formula  system  functional  remark  result
fluorine-on-oxygen substitutional defect in InGaZnO₄ (amorphous)  oxygen position formerly bound to gallium (1.82 Å) and indium (2.10, 2.11 Å), electron chemical potential at the CBM, atomic references ½F₂ and ½O₂  HSE06  a learned potential made the glass; not checked against measurements; one site in one model; includes a lasting rearrangement of the glass  formation energy (charge -1) 0.55 eV
interstitial F in amorphous In-Ga-Zn oxide (In:Ga:Zn = 4:1:1)  at a site where it rests at charge -1 as a fluoride ion, with F bonded to Zn at 2.00 Å, Ga at 2.04 Å, Fermi level at the conduction band minimum, against ½F2  DD-PBE0  a learned potential made the glass; not checked against measurements; one site in one model  formation energy (charge -1) -3.11 eV
interstitial H near the interface of HfO2 on Si(001)  7.9 Å into the Si from interface 2, the lower (001) face of Si against HfO2, bonded to 2 Si at charge +1, bonded to 1 Si at charge -1, Fermi level at the VBM of Si, against H2 molecules  r2SCAN  one site in one model; its depth differs with its charge; not checked against measurements  formation energy (charge +1) 1.05 eV
surface-bound Ta(CH₃)₃ on aluminum-terminated Al₃Ta(110)  -  r²SCAN+rVV10//rev-vdW-DF2  the same calculation in rev-vdW-DF2 missed its lab check  formation energy (against Ta(s), CH4(g) and H2(g)) 2.07 eV
CCHC on Ir(111)  -  RPBE//rev-vdW-DF2  the same calculation in rev-vdW-DF2 missed its lab check  formation energy (against CH4(g) and H2(g)) 4.81 eV
CH3NH adsorbed on Mo/N-terminated β-Mo2N(001)  -  RPBE//rev-vdW-DF2  the same calculation in rev-vdW-DF2 missed its lab check  formation energy (against CH4(g), NH3(g) and H2(g)) 0.74 eV
cyclo[CCHCHCHCH] adsorbed on Rh(111) precovered with 9.9 O per nm²  1.01 nm² cell  rev-vdW-DF2  this method missed its lab check on clean surfaces; the layer rearranges into a higher form than its reference, and a lower one may exist; the search may have missed a lower arrangement of the layer  formation energy (against CH4(g) and H2(g)) 6.20 eV; change in adsorption energy from the clean surface (positive if weaker) 1.39 eV
Cl on O's site in amorphous In-Ga oxide (In:Ga = 1:5)  at an O site originally bonded to Ga at 1.83 Å, Ga at 1.95 Å, Ga at 1.95 Å, Fermi level at the conduction band minimum, against ½Cl2 and ½O2  HSE06  a learned potential made the glass; not checked against measurements; one site in one model  formation energy (charge +1) 2.16 eV; formation energy (charge -1) 3.16 eV
one added water molecule (whole or as two hydroxyls) in amorphous In-Zn oxide (In:Zn = 2:1)  at a site beside a void where it rests at charge 0 as two hydroxyls, with O bonded to Zn at 1.99 Å, In at 2.29 Å, In at 2.33 Å, and O bonded to Zn at 1.94 Å, Zn at 2.06 Å, In at 2.37 Å, Fermi level at the conduction band minimum, against water vapour  DD-PBE0  a learned potential made the glass; not checked against measurements, and a related check on crystals missed; without dispersion; one site in one model; includes a lasting rearrangement of the glass  formation energy (charge 0) -1.00 eV
O_i defect in amorphous In-Ga-Zn oxide, cation ratio In:Ga:Zn = 1:4:1  at a site where it rests at charge 0 as a peroxide ion, with O bonded to Ga at 1.92 Å, Ga at 1.95 Å, and O bonded to Ga at 2.03 Å, Zn at 2.06 Å, Fermi level at the conduction band minimum, against ½O2  DD-PBE0  a learned potential made the glass; not checked against measurements, and a related check on crystals missed; one site in one model  formation energy (charge 0) 0.74 eV; formation energy (charge -2) -2.15 eV
CHCCHCHCC adsorbed at the (011) face of PtSi with Si termination (axis convention b < a < c)  -  RPBE//rev-vdW-DF2  the same calculation in rev-vdW-DF2 missed its lab check  formation energy (against CH4(g) and H2(g)) 9.70 eV
adsorbed C2 on Si-terminated CoSi₂(111) carrying 8.1 pre-adsorbed O per nm²  1.12 nm² of surface per periodic cell  optB88-vdW//rev-vdW-DF2  the same calculation in rev-vdW-DF2 missed its lab check on clean surfaces; the surface itself rearranges; the layer rearranges into a lower form than its reference; an adsorbed state may be short-lived; the layer has a lower arrangement that the search missed; the search may have missed a lower arrangement of the layer; may include a further rebuilding of the surface  formation energy (against CH4(g) and H2(g)) 3.69 eV; change in adsorption energy from the clean surface (positive if weaker) -0.36 eV